Simulation summary

crystal	space group	case	method	remark	result
Ga2Se3	I41md	Bi substituting for Se (3-fold site), 1 in 24	HSE	doubtful: it includes the strain energy of another functional's geometry	substitution energy 2.4 eV
Ga₂I₃	P2₁/c	(100) face, 12.8 Å film	BEEF-vdW	-	ionization potential 5.9 eV
SnGeO₃	R-3	two-dimensional (2D) nanosheet, 2 layers	HISS	-	electron affinity 2.3 eV
La₉In₃N₂	P-3m1	C_N defect, 1 in 4	r²SCAN	-	substitution energy 2.3 eV